DFT results

Task: estimate the N12-SX result for the (110) CaYIr surface (F-43m) (16.6 Å film).
Answer: conduction band minimum below the vacuum level 2.75 eV

Task: estimate the HSE03 result for a (11-20)-cut slab of Sr₂BiI (about 10 Å thick (on the ordered crystal's own axes)).
Answer: conduction band minimum below the vacuum level 2.69 eV